Simulation summary

compound & system & functional & remark & per-cell infrared absorption intensity for light polarized normal to the surface [km/mol] \\
\hline
amorphous SiO$_2$ with 4.1 OH/nm² & band of the bend of OH bonded to Si (mixed with the Si-O stretch of OH bonded to Si; motion of the slab's own bonds; the 3rd highest in wavenumber of 3 such; 2 modes per cell) at the reacting site before the step O-H* + SiMe3(NC4H8) → O-SiMe2(NC4H8)* + CH4, A$_{cell}$ = 1.5 nm² & rev-vdW-DF2 & not checked against measurements; one small patch, and a learned potential made the glass & 85 \\